compound & symmetry & case & theory & result \\
\hline
Fr$_{3}$(HSeO$_{4}$)(SeO$_{4}$) & #8 & - & r2SCAN meta-GGA & energy above hull 0.0 meV/atom; density 5.49 g/cm³; formation energy with spin-orbit coupling -1.348 eV/atom \\
Li2ThTe3 & C2/m & - & r2SCAN+rVV10 & mean Bader charge (Li) 0.91 e; mean Bader charge (Th) 2.05 e; mean Bader charge (Te) -1.29 e \\
BaFeRuAs$_{2}$ & #119 & - & r2SCAN meta-GGA & field gradient Vzz (Ba) -9.13 ×10²¹ V/m²; field gradient's asymmetry (Ba) 0.02; quadrupole coupling size (Ba) 52.1 MHz; highest NQR line (Ba) 26.0 MHz; field gradient Vzz (Fe) 1.38 ×10²¹ V/m²; field gradient's asymmetry (Fe) 0.07 \\
HfNF & #166 & - & r2SCAN meta-GGA & electron mass (in the ab plane) 0.64 m_e \\
NbAsO$_{4}$ & #2 & - & HSE06 hybrid DFT & computed band gap 3.38 eV \\
Y2TaRu5Si2 & P4/mbm & - & r2SCAN meta-GGA & permittivity at 633 nm (ε1) 17; permittivity at 633 nm (ε2) 17 \\
Cs4ZnSb2 & R-3m & - & r2SCAN+rVV10 & energy above hull 0.0 meV/atom; cohesive energy 2.07 eV/atom; density 3.88 g/cm³; formation energy with spin-orbit coupling -0.588 eV/atom \\
Li3B5O8(OH)2 & P41212 & - & r2SCAN meta-GGA & electrons per atom (filled shells, H 1s) 0.4; band centre from the valence band top (filled shells, H 1s) -5.98 eV; electrons per atom (filled shells, B 2p) 1.1; band centre from the valence band top (filled shells, B 2p) -5.04 eV; electrons per atom (filled shells, O 2p) 5.0; band centre from the valence band top (filled shells, O 2p) -2.94 eV \\
MgIr$_{4}$Si$_{6}$ & #121 & iridium-193 Mössbauer spectra & r2SCAN meta-GGA & isomer shift against Ir metal (Ir) 0.52 mm/s \\
Rb$_{3}$FeS$_{3}$ & #64 & - & r2SCAN+rVV10 & formation energy -1.19 eV per atom \\
Cs2PdCdH6 & Fm-3m & - & r2SCAN shifted to the HSE06 gap & refractive index at long wavelengths 2.52; electronic permittivity 6.36; refractive index at 589 nm 3.65; onset of direct absorption at 1 per μm 1.99 eV; computed onset above band gap 0.00 eV; onset of direct absorption at 10 per μm 2.07 eV \\
epsilon-HfH2 & I4/mmm & - & r2SCAN meta-GGA & states at the Fermi level 0.16 per eV per atom \\
Sr$_{2}$Co$_{2}$Ge$_{2}$N & #12 & - & r2SCAN meta-GGA & electrons per atom (filled shells, Co 3d) 7.7; band centre from the Fermi level (filled shells, Co 3d) -2.58 eV; electrons per atom (filled shells, Ge 4s) 1.6; band centre from the Fermi level (filled shells, Ge 4s) -8.79 eV; electrons per atom (filled shells, Ge 4p) 3.4; band centre from the Fermi level (filled shells, Ge 4p) -2.65 eV \\
PuAl$_{4}$ & #74 & - & r2SCAN meta-GGA & largest spin moment within a sphere 4.97 μB \\
Rb$_{2}$KGaBi$_{2}$ & #72 & - & r2SCAN+rVV10 & electron mass (along a) 0.084 m_e; electron mass (along c) 0.094 m_e; electron mass (along b) 0.11 m_e \\
YGa2Ge2 & P-3m1 & - & r2SCAN meta-GGA & electrons per atom (filled shells, Ge 4s) 1.3; band centre from the Fermi level (filled shells, Ge 4s) -9.08 eV; electrons per atom (filled shells, Ge 4p) 3.0; band centre from the Fermi level (filled shells, Ge 4p) -3.39 eV \\